PBE+D3(BJ) predicts that TiSnS4 (space group P2/m) has a N(E) within ~0.4 eV of EF of 0.197 states/eV per atom.
r²SCAN predicts that ordered PtS0.4Se1.6 (space group P1) has a N(E) within ~0.4 eV of EF of 0.173 states/eV per atom.